Calculated properties

GGA-PBEsol run on substitutional P on Al sites at the RhAl(110)/O-terminated α-quartz SiO₂(0001) coincidence interface, 1 solute per 1.25 nm², 10:6 surface unit cell match, twist angle 0°, SiO₂ strain 0.9% and -1.1% (remark: the same calculation in r2SCAN missed its lab check; an idealized interface, with no sites tried inside the SiO2; the partner has distorted; the conductor would break within itself first; the fracture surfaces are metastable; the bare oxygen-rich face may have a lower form) finished: free-surface minus interface segregation energy per solute atom (Rice-Wang, negative = embrittling), with the solute on the RhAl fracture surface = -1.65 eV
r²SCAN run on Al segregant at the Ta-terminated Cu(111)/WC-type TaN(0001) coincidence interface, 1 solute per 0.66 nm², 4:3 surface unit cell match, twist angle 30°, TaN strain -0.6% and -0.6% (remark: this method missed its lab check; an idealized interface, with no sites tried inside the TaN; the host has moments that may be an artifact; the conductor would break within itself first) finished: free-surface minus interface segregation energy per solute atom (Rice-Wang, negative = embrittling), with the solute on the Cu fracture surface = 0.01 eV, work of separation with solute minus that without, per area (solute on the Cu side of the fracture) = 0.00 J m-2
GGA-PBEsol run on Cu at the Σ9 (114)[1-10] symmetric tilt grain boundary in bcc Mo, one solute atom per 0.84 nm² (remark: only its sign in r2SCAN was checked against measurements) finished: Δ(2γ_int) per solute atom in the Rice-Wang model, solute at its most stable site on either fracture surface (negative = embrittling) = -0.60 eV
GGA-PBEsol run on interstitial N at the coincidence interface of RuAl(110) with N-terminated TiN(111), one solute atom per 1.64 nm², matched at 13:21 surface cells, rotated by 11.3°, TiN strained by 1.7% and -1.2% (remark: the same calculation in r2SCAN missed its lab check; an idealized interface, with no sites tried inside the TiN) finished: free-surface minus interface segregation energy per solute atom (Rice-Wang, negative = embrittling), with the solute on the TiN fracture surface = -0.04 eV
RPBE run on copper at the coincidence-lattice interface of rhodium (111) with the (0001) face of β-phase Si₃N₄, 1 solute per 1.56 nm², 25:3 surface unit cell match, twist angle 30°, Si₃N₄ strain 2% and 2% (remark: the same calculation in r2SCAN missed its lab check; an idealized interface, with no sites tried inside the Si3N4) finished: free-surface minus interface segregation energy per solute atom (Rice-Wang, negative = embrittling), with the solute on the Rh fracture surface = 0.17 eV
r²SCAN run on F at the Σ9 (114)[1-10] symmetric tilt grain boundary in fcc Ir, one solute atom per 1.25 nm² (remark: only its sign was checked against measurements; the parted cell's thin grains changed as it relaxed) finished: change in Griffith work of interfacial separation per solute atom (Rice-Wang, negative if embrittling), solute kept at the site where cleavage finds it = -1.21 eV, ΔW_sep per unit area, no solute redistribution after cleavage = -0.15 J m-2
RPBE run on Cl substituting for Si at the coincidence interface of tetragonal MoSi2(110) with Si-terminated 3C-SiC(111), 1 solute per 0.71 nm², 4:9 surface unit cell match, twist angle 0.1°, SiC strain -2% and -2.3% (remark: the same calculation in r2SCAN missed its lab check; an idealized interface, with no sites tried inside the SiC) finished: free-surface minus interface segregation energy per solute atom (Rice-Wang, negative = embrittling), with the solute on the MoSi₂ fracture surface = -1.86 eV
r²SCAN run on N at the Σ27 (115)[1-10] symmetric tilt grain boundary in fcc Cu, one solute atom per 1.00 nm² (remark: only its sign was checked against measurements) finished: change in Griffith work of interfacial separation per solute atom (Rice-Wang, negative if embrittling), solute kept at the site where cleavage finds it = -0.21 eV, ΔW_sep per unit area, no solute redistribution after cleavage = -0.03 J m-2
r²SCAN run on Cl-doped Σ9 (114)[11̄0] symmetric tilt grain boundary of fcc Rh, Γ = 1/1.23 atoms/nm² (remark: only its sign was checked against measurements; the host has moments that may be an artifact; the fracture surfaces are metastable) finished: change in Griffith work of interfacial separation per solute atom (Rice-Wang, negative if embrittling), solute kept at the site where cleavage finds it = -3.10 eV, ΔW_sep per unit area, no solute redistribution after cleavage = -0.41 J m-2
GGA-PBEsol run on F at the coincidence-site interface formed by joining Mo(110) to Ru(0001), interfacial solute density of one atom per 1.05 nm², 15:16 surface cells in coincidence at 24.7°, ruthenium layer strained by 3% and 0.9% (remark: the same calculation in r2SCAN missed its lab check; an idealized interface, with no sites tried inside the Ru) finished: free-surface minus interface segregation energy per solute atom (Rice-Wang, negative = embrittling), with the solute on the Ru fracture surface = -2.98 eV
RPBE run on interstitial C at the metastable form of the coincidence interface of Al-terminated θ-CuAl2(001) with N-terminated WC-type TaN(0001), 1 solute per 1.08 nm², 3:15 surface unit cell match, twist angle 15°, TaN strain 0.1% and -3.7% (remark: the same calculation in r2SCAN missed its lab check; an idealized interface, with no sites tried inside the TaN; the clean interface may be only metastable; a lower structure may exist; the fracture surfaces are metastable; a lower, rearranged form isn't counted; the conductor would break within itself first) finished: free-surface minus interface segregation energy per solute atom (Rice-Wang, negative = embrittling), with the solute on the CuAl₂ fracture surface = -0.15 eV
GGA-PBEsol run on S replacing Si at the (103)[010] STGB in C11b WSi₂, Γ = 1/1.00 atoms/nm² (remark: not checked against measurements) finished: Δ(2γ_int) per solute atom in the Rice-Wang model, solute at its most stable site on either fracture surface (negative = embrittling) = -2.35 eV
GGA-PBEsol run on carbon atom occupying an interstitial hole at the Σ3 (112)[11̄0] symmetric tilt CSL boundary in CsCl-structure RuAl, Γ = 1/0.87 atoms/nm² (remark: not checked against measurements) finished: Δ(2γ_int) per solute atom in the Rice-Wang model, solute at its most stable site on either fracture surface (negative = embrittling) = -0.32 eV
r²SCAN run on nickel at the coincidence-lattice interface of rhodium (111) with the aluminum-terminated (0001) face of α-phase Al₂O₃, 1 solute per 0.75 nm², 3:1 surface unit cell match, twist angle 30°, Al₂O₃ strain -2.2% and -2.2% (remark: this method missed its lab check; an idealized interface, with no sites tried inside the Al2O3; the cell's two interfaces act on each other across the thin layer; the host has moments that may be an artifact) finished: free-surface minus interface segregation energy per solute atom (Rice-Wang, negative = embrittling), with the solute on the Rh fracture surface = 0.04 eV, work of separation with solute minus that without, per area (solute on the Rh side of the fracture) = 0.01 J m-2
GGA-PBEsol run on Cl at the coincidence interface of Mo(110) with O-terminated α-quartz SiO2(0001), one solute atom per 1.19 nm², matched at 17:6 surface cells, rotated by 4.7°, SiO2 strained by -0.9% and -4.3% (remark: the same calculation in r2SCAN missed its lab check; an idealized interface, with no sites tried inside the SiO2; the partner has distorted; the conductor would break within itself first; the fracture surfaces are metastable; the bare oxygen-rich face may have a lower form) finished: free-surface minus interface segregation energy per solute atom (Rice-Wang, negative = embrittling), with the solute on the Mo fracture surface = -1.97 eV
RPBE+D4 run on Cu(111)/double-layer graphene coincidence interface containing Ru, one solute atom in 0.66 nm², cells matched 12:13 at the surfaces, in-plane twist 16.1°, graphene strains -1.5% and -1.5% (remark: the same calculation in r2SCAN missed its lab check; an idealized interface, with no sites tried inside the graphene) finished: per-solute change in Griffith work of fracture with the solute retained on the graphene surface (Rice-Wang theory, negative if embrittling) = 4.36 eV
RPBE run on Ti at the coincidence interface of Cu(001) with TiN(001), one solute atom per 0.83 nm², matched at 13:9 surface cells, rotated by 33.7°, TiN strained by 1.5% and 1.5% (remark: the same calculation in r2SCAN missed its lab check; an idealized interface, with no sites tried inside the TiN) finished: free-surface minus interface segregation energy per solute atom (Rice-Wang, negative = embrittling), with the solute on the TiN fracture surface = 3.24 eV
GGA-PBEsol run on F segregant at the N-terminated Rh(111)/WC-type TaN(0001) coincidence interface, 1 solute per 1.00 nm², 16:13 surface unit cell match, twist angle 13.9°, TaN strain 1.5% and 1.5% (remark: the same calculation in r2SCAN missed its lab check; an idealized interface, with no sites tried inside the TaN; the fracture surfaces are metastable) finished: free-surface minus interface segregation energy per solute atom (Rice-Wang, negative = embrittling), with the solute on the Rh fracture surface = -2.14 eV
GGA-PBEsol run on S_Si at the coherent C54-TiSi₂(001)/O-terminated SiO₂(0001) (α-quartz) interface, 0.59 nm² per solute atom, 1:1 coincidence of surface unit cells, 0.1° in-plane rotation, strain in SiO₂ of -2.9% and -3.4%, a-axis shortest and c-axis longest (remark: the same calculation in r2SCAN missed its lab check; an idealized interface, with no sites tried inside the SiO2; the conductor would break within itself first; the fracture surfaces are metastable; the bare oxygen-rich face may have a lower form) finished: free-surface minus interface segregation energy per solute atom (Rice-Wang, negative = embrittling), with the solute on the TiSi₂ fracture surface = -1.51 eV
RPBE run on Zn replacing Mo at the (112)[11̄0] STGB in C11b MoSi₂, Γ = 1/0.82 atoms/nm² (remark: not checked against measurements) finished: Δ(2γ_int) per solute atom in the Rice-Wang model, solute at its most stable site on either fracture surface (negative = embrittling) = -2.09 eV
RPBE run on Al-site S at the commensurate NiAl(110)/TaN(0001) heterointerface, with TaN in the WC structure type and Ta-terminated, 1 solute per 1.51 nm², 13:20 surface unit cell match, twist angle 16.1°, TaN strain 1.5% and -0.6% (remark: the same calculation in r2SCAN missed its lab check; an idealized interface, with no sites tried inside the TaN; the conductor would break within itself first) finished: free-surface minus interface segregation energy per solute atom (Rice-Wang, negative = embrittling), with the solute on the TaN fracture surface = -2.47 eV
GGA-PBEsol run on Mg-for-Ni substitution at the Σ5 (310)[001] symmetric tilt grain boundary in NiAl of CsCl type, Γ = 1/0.78 atoms/nm² (remark: not checked against measurements) finished: Δ(2γ_int) per solute atom in the Rice-Wang model, solute at its most stable site on either fracture surface (negative = embrittling) = -1.76 eV
RPBE run on Mo at the [12̄10](101̄3) STGB in hcp Ru (tilt axis [12̄10], boundary plane (101̄3)), Γ = 1/0.67 atoms/nm² (remark: only its sign in r2SCAN was checked against measurements) finished: change in Griffith work of interfacial separation per solute atom (Rice-Wang, negative if embrittling), solute kept at the site where cleavage finds it = 0.28 eV
GGA-PBEsol run on Al substituting for Co at the B20 CoSi(001)/O-terminated α-quartz SiO₂(0001) coincidence interface, 1 solute per 1.54 nm², 8:7 surface unit cell match, twist angle 0°, SiO₂ strain 2.9% and 1.8% (remark: the same calculation in r2SCAN missed its lab check; an idealized interface, with no sites tried inside the SiO2; the partner has distorted; the host has moments that may be an artifact; the interface was relaxed in a higher electronic state; the fracture surfaces are metastable; the conductor would break within itself first; the bare oxygen-rich face may have a lower form) finished: free-surface minus interface segregation energy per solute atom (Rice-Wang, negative = embrittling), with the solute on the CoSi fracture surface = 0.06 eV
GGA-PBEsol run on interstitial H at the coincidence interface of Al-terminated θ-CuAl2(001) with Ti(0001), one solute atom per 1.08 nm², matched at 3:15 surface cells, rotated by 15°, Ti strained by 0.1% and -3.6% (remark: the same calculation in r2SCAN missed its lab check; an idealized interface, with no sites tried inside the Ti; the partner has distorted; the interface was relaxed in a higher electronic state; the conductor would break within itself first) finished: free-surface minus interface segregation energy per solute atom (Rice-Wang, negative = embrittling), with the solute on the CuAl₂ fracture surface = 0.82 eV
r²SCAN run on Ni at the coincidence interface of Ru(0001) with Ti-terminated TiN(111), one solute atom per 1.01 nm², matched at 16:13 surface cells, rotated by 13.9°, TiN strained by 0.3% and 0.3% (remark: this method missed its lab check; an idealized interface, with no sites tried inside the TiN; the conductor would break within itself first) finished: free-surface minus interface segregation energy per solute atom (Rice-Wang, negative = embrittling), with the solute on the TiN fracture surface = 0.37 eV, solute-induced change in the work of separation per unit area, with the solute left on the TiN fracture surface = 0.06 J m-2
r2SCAN+rVV10 run on H at the coincidence interface of Rh(111) with two sheets of graphene, one solute atom per 0.81 nm², matched at 13:16 surface cells, rotated by 13.9°, graphene strained by -1.6% and -1.6% (remark: the same calculation in r2SCAN missed its lab check; an idealized interface, with no sites tried inside the graphene; the host has moments that may be an artifact) finished: free-surface minus interface segregation energy per solute atom (Rice-Wang, negative = embrittling), with the solute on the Rh fracture surface = -0.09 eV, work of separation with solute minus that without, per area (solute on the Rh side of the fracture) = -0.02 J m-2
GGA-PBEsol run on interstitial F at the coincidence interface of Si-terminated CoSi2(111) with N-terminated wurtzite AlN(000-1), 1 solute per 1.10 nm², 9:13 surface unit cell match, twist angle 13.9°, AlN strain 0.7% and 0.7% (remark: the same calculation in r2SCAN missed its lab check; an idealized interface, with no sites tried inside the AlN; a lower, rearranged form isn't counted; a lower, rearranged form on a fracture surface isn't counted; the conductor would break within itself first; includes a transfer of charge that parted faces wouldn't have) finished: free-surface minus interface segregation energy per solute atom (Rice-Wang, negative = embrittling), with the solute on the AlN fracture surface = -0.02 eV
r²SCAN run on Co at the coincidence-site interface formed by joining Cu(111) to Ru(0001), interfacial solute density of one atom per 0.72 nm², 13:12 surface cells in coincidence at 16.1°, ruthenium layer strained by -2.7% and -2.7% (remark: this method missed its lab check; an idealized interface, with no sites tried inside the Ru; the conductor would break within itself first) finished: free-surface minus interface segregation energy per solute atom (Rice-Wang, negative = embrittling), with the solute on the Cu fracture surface = 0.16 eV, work of separation with solute minus that without, per area (solute on the Cu side of the fracture) = 0.04 J m-2
RPBE run on Ru at the Rh/SiO₂ coincidence phase boundary, (111) plane of Rh against the O-terminated (0001) plane of α-quartz SiO₂, 1 solute per 0.81 nm², 13:4 surface unit cell match, twist angle 13.9°, SiO₂ strain -1.5% and -1.5% (remark: the same calculation in r2SCAN missed its lab check; an idealized interface, with no sites tried inside the SiO2; the fracture surfaces are metastable; the bare oxygen-rich face may have a lower form) finished: free-surface minus interface segregation energy per solute atom (Rice-Wang, negative = embrittling), with the solute on the Rh fracture surface = 0.24 eV
RPBE run on interstitial F at the coincidence interface of Si-terminated CoSi2(111) with Si-terminated 3C-SiC(111), one solute atom per 1.10 nm², matched at 9:13 surface cells, rotated by 13.9°, SiC strained by 1.5% and 1.5% (remark: the same calculation in r2SCAN missed its lab check; an idealized interface, with no sites tried inside the SiC) finished: free-surface minus interface segregation energy per solute atom (Rice-Wang, negative = embrittling), with the solute on the CoSi₂ fracture surface = -1.50 eV
RPBE+D4 run on Cu at the coincidence interface of Ru(0001) with two sheets of graphene, one solute atom per 0.82 nm², matched at 13:16 surface cells, rotated by 13.9°, graphene strained by -1% and -1% (remark: the same calculation in r2SCAN missed its lab check; an idealized interface, with no sites tried inside the graphene) finished: free-surface minus interface segregation energy per solute atom (Rice-Wang, negative = embrittling), with the solute on the Ru fracture surface = 0.07 eV